First-principles data

* Ti₂CaSrO₆ [I4̄2m, #121]: DFT-r2SCAN calculated band gap 2.59 eV
* L12 GaFe₃: SOGGA D(E) averaged from about 0.4 eV below to about 0.4 eV above EF 0.689 states/eV per atom, spin polarisation of the electronic states near the Fermi level -13.56 %, largest on-site spin moment 2.307 μB [experiment: GaFe3 (Fm-3m): ordered moment = 2.18 μB (for Fe, 298 K, site D)]
* Ga₆Ni₄Ca [P6̄m2, #187]: DFT-r2SCAN crystal density 7.140 g/cm3, ⟨dNN⟩ 2.490 Å, a-axis lattice constant 6.894 Å, c 3.917 Å, mean separation ⟨d⟩ between nickel and its 8 closest neighbors 2.481 Å
* Fe₂YbGe₂ (1 0 0) [I4/mmm, #139], thickness t = 5.8 Å: HISS (remark: doubtful: it includes the strain energy of another functional's geometry) surface energy per unit area 1.13 J/m^2
* La5Ru2Zn [Fmmm], neutral Zn vacancy, 32-atom cell, from the pure elements: DFT-r2SCAN E_f 1.02 eV
* NiCo₂W [P4/mmm, #123], neutral W-on-Ni antisite defect (W_Ni), supercell size: 32 atoms, reference: pure elements: PET-OMat-S (machine-learned potential) E_f 0.73 eV
* D019 SnTi₃, Sn-site Mg (Mg_Sn), substituted fraction x = 1/6: DFT-r2SCAN D(E) averaged from about 0.4 eV below to about 0.4 eV above EF 1.063 states/eV per atom
* ZrRb₂Br₅Cl [I4mm, #107]: SevenNet-0 (machine-learned potential) highest Γ-point phonon frequency of the simulation cell 279.9 1/cm, energy of mixing ΔE_mix (reference states: Rb₂ZrBr₆ and Rb₂ZrCl₆, both in space group Fm3̄m) -0.197 meV atom⁻¹